Simulation summary

Formula; Symmetry; Theory; Remark; Result
SrNi5P2; C2/m, #12; r2SCAN; the magnetic order is undecided; magnetic moment 0.09 μB/atom
BaY2Se4; Pnma, #62; r2SCAN; -; electronic permittivity by r2SCAN 6.17
Zn4SeS3; Pmn2_1, #31; HSE06; -; calculated least direct gap 3.21 eV
Ca6GeO8; Fm-3m, #225; HSE06; -; "highest vibration at Γ, without the longitudinal shift, in HSE06 550 cm⁻¹; strength of the strongest infrared line in HSE06 3116 km/mol per formula unit; strength per volume of all the infrared lines in HSE06 48.07 km/mol per Å³; share of the strongest infrared line in the strength of all, in HSE06 31 %"